Computed values

Within DFT (PBE), monoclinic aluminium orthophosphate [No. 4] is found to have a lattice parameter along the a axis of 5.087 Å, a length of lattice vector b of 8.487 Å, a lattice parameter c of 5.161 Å, a theoretical density of 2.088 g/cm³, a nearest-neighbor distance averaged over all atoms of 1.573 Å and an interaxial angle β in the conventional cell of 119.5 degrees. As measured, AlPO4 (berlinite, P3121) has a density of 2.62 g/cm³ (298 K).